Computed values

Formula; Symmetry; Case; Theory; Computed minimum vertical band gap [eV]
In2GeHfO7; Cm; -; PBE0@PBE; 4.732
ScGe2SbTe5; P3m1; under biaxial strain of +2.4% in the (0001) plane, other dimensions fixed; GW (G0W0@PBE); 0.697
In2SeS; -; sheet; DFT (LDA); 1.773
Ba2ZrPbO6; P4/mmm; -; DFT-PBEsol; 1.657